## ZnBeSi₂N₄ (#7)
DFT-r2SCAN results
bulk modulus B: 221 GPa

## Na₂TaH₆ (#189)
the RPA on the volume (on PBEsol's orbitals) results
V_0 (RPA): 9.23 Å3/atom

## SeO2 (P42/mbc)
diffusion Monte Carlo on cohesion (with LDA's fixed nodes) results
E_coh (DMC): 3.32 eV per atom

## Sr₂HCl₂F (#129)
DFT-HSE06 results
calculated min. direct gap: 5.26 eV

## TiCoRuGa (#216)
the RPA on the bulk modulus (on r2SCAN's orbitals) results
RPA bulk modulus: 206 GPa

## NiPdSn₂ (#164)
DFT-r2SCAN results
bulk modulus B: 122 GPa

## PdSe2I6 (P-1)
optB86b-vdW results
calculated energy band gap: 0.49 eV

## Ba₃(PSe₄)(PO₄) (#2)
diffusion Monte Carlo on cohesion (with LDA's fixed nodes, against r2SCAN) results
ΔE_coh (DMC − DFT): -0.13 eV per atom